First-principles data

formula, symmetry, method, remark, "E_mix (ref. LiO and NaO, both P42/mnm) [meV/atom]"
sodium lithium oxide (NaLi7O8), Imm2, SCAN+rVV10, doubtful: it includes the strain energy of another functional's geometry, 13.69